DFT results

With r2SCAN meta-GGA, we obtain for beta-HfMo2O8 (C2/c) a density of 5.83 g/cm³, an energy above competing phases of -6 meV/atom and a cohesive energy of 6.22 eV/atom.
With r2SCAN meta-GGA, we obtain for AgCu2PS4 (I-42m) a density of 4.44 g/cm³, an energy above competing phases of 0 meV/atom and a cohesive energy of 3.57 eV/atom.
Calculations on TaVC (P3m1) with r2SCAN meta-GGA yield a density of 10.89 g/cm³, an energy above competing phases of 52 meV/atom and a states at Fermi level of 0.30 per eV per atom.
Calculations on α-CF4 (C2/c) with rev-vdW-DF2 yield a density of 2.18 g/cm³ and an energy above competing phases of -513 meV/atom.
With r2SCAN meta-GGA, we obtain for Rb4PaO5 (I4) a density of 5.09 g/cm³, an energy above competing phases of 84 meV/atom, a cohesive energy of 4.60 eV/atom and a states at Fermi level of 0.91 per eV per atom.
Calculations on Rh2Ge (Pnma) with r2SCAN meta-GGA yield a density of 11.08 g/cm³, an energy above competing phases of -38 meV/atom, a cohesive energy of 5.39 eV/atom and a states at Fermi level of 0.79 per eV per atom. Experiment gives it a density of 11.2 g/cm³ (theoretical).
With r2SCAN meta-GGA, we obtain for CdSbO3 (R3) a density of 6.93 g/cm³, an energy above competing phases of 120 meV/atom and a cohesive energy of 3.77 eV/atom.
Calculations on Ca3TlN (Pm-3m) with r2SCAN meta-GGA yield a density of 4.75 g/cm³, an energy above competing phases of 26 meV/atom, a cohesive energy of 3.39 eV/atom and a states at Fermi level of 0.55 per eV per atom.
With r2SCAN+U, we obtain for melilite-type Sr2CoGe2O7 a density of 4.57 g/cm³ and an energy above competing phases of -13 meV/atom.
With r2SCAN meta-GGA, we obtain for Zr2AsSe (R3m) a density of 6.83 g/cm³, an energy above competing phases of 117 meV/atom, a cohesive energy of 5.52 eV/atom and a states at Fermi level of 0.69 per eV per atom.
Calculations on δ-AuSn with r2SCAN meta-GGA yield a density of 11.39 g/cm³, an energy above competing phases of -33 meV/atom, a cohesive energy of 3.47 eV/atom and a states at Fermi level of 0.32 per eV per atom. Measurements on it find a density of 11.6 g/cm³ (NiAs type).
With r2SCAN meta-GGA, we obtain for stillwellite-type NdSiBO5 (P31) a density of 4.90 g/cm³ and an energy above competing phases of -23 meV/atom.